DFT results

compound  space group  method  result
rhombohedral Sc4Ni3Ga  #166  DFT-r2SCAN  electrons per atom (filled shells, Ga 4p) 2.8; band centre from the Fermi level (filled shells, Ga 4p) -2.39 eV
tetragonal YRu2IrC  #123  DFT-r2SCAN  electrons per atom (filled shells, Y 4d) 2.1; band centre from the Fermi level (filled shells, Y 4d) -2.85 eV; electrons per atom (filled shells, Ru 4d) 7.1; band centre from the Fermi level (filled shells, Ru 4d) -2.43 eV; electrons per atom (filled shells, Ir 5d) 7.7; band centre from the Fermi level (filled shells, Ir 5d) -3.41 eV
monoclinic Hf2ZrNi4As4  #6  DFT-r2SCAN  electrons per atom (filled shells, As 4s) 1.5; band centre from the Fermi level (filled shells, As 4s) -12.33 eV; electrons per atom (filled shells, As 4p) 3.8; band centre from the Fermi level (filled shells, As 4p) -4.53 eV
triclinic C11H13N5O6  #2  r²SCAN+rVV10  electrons per atom (filled shells, N 2p) 2.8; band centre from the valence band top (filled shells, N 2p) -6.86 eV
monoclinic In6GaBi2  #12  r²SCAN+rVV10  electrons per atom (filled shells, Ga 4p) 1.7; electrons per atom (filled shells, Bi 6s) 1.7; band centre from the Fermi level (filled shells, Bi 6s) -10.71 eV; electrons per atom (filled shells, Bi 6p) 3.1; band centre from the Fermi level (filled shells, Bi 6p) -2.79 eV
monoclinic TlAgCo2Cl6  #15  r²SCAN+U+rVV10  electrons per atom (filled shells, Tl 6s) 2.0; band centre from the valence band top (filled shells, Tl 6s) -3.36 eV; electrons per atom (filled shells, Tl 6p) 0.8; electrons per atom (filled shells, Ag 4d) 9.9; band centre from the valence band top (filled shells, Ag 4d) -1.60 eV; electrons per atom (filled shells, Co 3d) 7.2
monoclinic Pd6Cu2Sb  #12  DFT-r2SCAN  electrons per atom (filled shells, Sb 5p) 3.2; band centre from the Fermi level (filled shells, Sb 5p) -5.00 eV
tetragonal CeBiNSe2  #129  r²SCAN+rVV10  electrons per atom (filled shells, Ce 5d) 1.8; band centre from the valence band top (filled shells, Ce 5d) -2.71 eV; electrons per atom (filled shells, Ce 4f) 1.0; band centre from the valence band top (filled shells, Ce 4f) -1.11 eV; electrons per atom (filled shells, Bi 6s) 1.9; band centre from the valence band top (filled shells, Bi 6s) -10.62 eV
monoclinic C8H20Br4N2Pb  #14  r²SCAN+rVV10  electrons per atom (filled shells, Pb 6p) 1.2; band centre from the valence band top (filled shells, Pb 6p) -2.70 eV; electrons per atom (filled shells, C 2p) 2.9; band centre from the valence band top (filled shells, C 2p) -4.70 eV; electrons per atom (filled shells, Br 4p) 5.5; band centre from the valence band top (filled shells, Br 4p) -1.65 eV
monoclinic C19H19NO  #9  r²SCAN+rVV10  electrons per atom (filled shells, C 2p) 2.9; band centre from the valence band top (filled shells, C 2p) -4.64 eV; electrons per atom (filled shells, H 1s) 0.7; band centre from the valence band top (filled shells, H 1s) -5.33 eV; electrons per atom (filled shells, O 2p) 4.4; band centre from the valence band top (filled shells, O 2p) -4.56 eV
trigonal Zr2CuZn6  #164  DFT-r2SCAN  electrons per atom (filled shells, Zr 4d) 3.6; band centre from the Fermi level (filled shells, Zr 4d) -1.63 eV; electrons per atom (filled shells, Cu 3d) 9.8; band centre from the Fermi level (filled shells, Cu 3d) -3.29 eV; electrons per atom (filled shells, Zn 3d) 10; band centre from the Fermi level (filled shells, Zn 3d) -7.46 eV
K2BaPuO6  P21/c  DFT-r2SCAN  electrons per atom (filled shells, K 3p) 6.0; band centre from the valence band top (filled shells, K 3p) -11.82 eV; electrons per atom (filled shells, Ba 5p) 5.9; band centre from the valence band top (filled shells, Ba 5p) -10.38 eV; electrons per atom (filled shells, Pu 6d) 1.7; band centre from the valence band top (filled shells, Pu 6d) -3.04 eV
monoclinic CuMn5(PO4)4  #4  r²SCAN+U  electrons per atom (filled shells, O 2p) 5.1; band centre from the valence band top (filled shells, O 2p) -4.37 eV
triclinic PdV2S4  #2  DFT-r2SCAN  electrons per atom (filled shells, Pd 4d) 8.9; band centre from the valence band top (filled shells, Pd 4d) -2.94 eV; electrons per atom (filled shells, V 3d) 3.7; band centre from the valence band top (filled shells, V 3d) -2.15 eV; electrons per atom (filled shells, S 3p) 4.6; band centre from the valence band top (filled shells, S 3p) -3.70 eV
orthorhombic Mg14GaSb  #38  DFT-r2SCAN  electrons per atom (filled shells, Ga 4s) 1.8; band centre from the Fermi level (filled shells, Ga 4s) -5.82 eV; electrons per atom (filled shells, Ga 4p) 3.1; band centre from the Fermi level (filled shells, Ga 4p) -2.91 eV; electrons per atom (filled shells, Sb 5s) 1.9; band centre from the Fermi level (filled shells, Sb 5s) -9.74 eV
rhombohedral Ti2InC  #166  DFT-r2SCAN  electrons per atom (filled shells, C 2p) 3.4; band centre from the Fermi level (filled shells, C 2p) -3.59 eV
NASICON-type KHf2(PO4)3  -  DFT-r2SCAN  electrons per atom (filled shells, K 3p) 6.0; band centre from the valence band top (filled shells, K 3p) -11.15 eV; electrons per atom (filled shells, Hf 5d) 1.7; band centre from the valence band top (filled shells, Hf 5d) -4.00 eV; electrons per atom (filled shells, P 3p) 1.0; band centre from the valence band top (filled shells, P 3p) -5.10 eV
monoclinic Th(TeO3)2  #14  DFT-r2SCAN  electrons per atom (filled shells, Th 6d) 1.3; band centre from the valence band top (filled shells, Th 6d) -3.27 eV; electrons per atom (filled shells, Th 5f) 0.6; band centre from the valence band top (filled shells, Th 5f) -2.10 eV; electrons per atom (filled shells, Te 5s) 1.4; band centre from the valence band top (filled shells, Te 5s) -7.74 eV
Hf6RhAs2  P-62m  DFT-r2SCAN  electrons per atom (filled shells, As 4p) 3.7; band centre from the Fermi level (filled shells, As 4p) -4.17 eV
orthorhombic Rb2NiBr2Cl2  #65  r²SCAN+U+rVV10  electrons per atom (filled shells, Cl 3p) 5.7; band centre from the valence band top (filled shells, Cl 3p) -1.89 eV
LiYbPb  P-6m2  DFT-r2SCAN  electrons per atom (filled shells, Yb 5d) 1.7; band centre from the Fermi level (filled shells, Yb 5d) -2.77 eV; electrons per atom (filled shells, Yb 4f) 13.6; band centre from the Fermi level (filled shells, Yb 4f) -0.45 eV; electrons per atom (filled shells, Pb 6s) 1.4; band centre from the Fermi level (filled shells, Pb 6s) -8.51 eV
CdAl2SiO6  C2/c  DFT-r2SCAN  electrons per atom (filled shells, Cd 4d) 9.9; band centre from the valence band top (filled shells, Cd 4d) -6.77 eV; electrons per atom (filled shells, Al 3p) 0.7; band centre from the valence band top (filled shells, Al 3p) -3.77 eV; electrons per atom (filled shells, Si 3p) 0.9; band centre from the valence band top (filled shells, Si 3p) -4.61 eV
La3AlSe6  Cmc21  r²SCAN+rVV10  electrons per atom (filled shells, La 5d) 1.7; electrons per atom (filled shells, La 4f) 0.2; band centre from the valence band top (filled shells, La 4f) -1.09 eV; electrons per atom (filled shells, Al 3p) 1.7; electrons per atom (filled shells, Se 4p) 4.7; band centre from the valence band top (filled shells, Se 4p) -1.76 eV
monoclinic HfZrNiSi2  #12  DFT-r2SCAN  electrons per atom (filled shells, Si 3p) 3.0; band centre from the Fermi level (filled shells, Si 3p) -3.71 eV